DFT results

Mg2HgZnTe2Se2 (#25) / mBEEF / V/N 29.4 Å^3/atom
NiPt (C2/m) / AM05 / calculated band gap 0.00 eV; vs lab value: Pt0.5Ni0.5 (alloy, disordered fcc, Fm-3m): band gap 0 eV (a metal, no gap)
SbAlO3 (#221) / r²SCAN / V/N 10.3 Å^3/atom
Cd4MgZnSe5Te (#8) / GGA-PBEsol / V/N 27.8 Å^3/atom
La3AuAl3Si2 (P-62m) / MS1 / calculated band gap 0.00 eV
V2CrFe (#5) / LDA (remark: doubtful: it includes the strain energy of another functional's geometry) / energy relative to the composition-weighted average of VCr and VFe in their Imma forms -71.20 meV per atom
AuBO2 (#69) / GGA-PBEsol / calculated lowest direct bandgap 1.260 eV
Pd2CuAl (#139) / LDA / V/N 13.1 Å^3/atom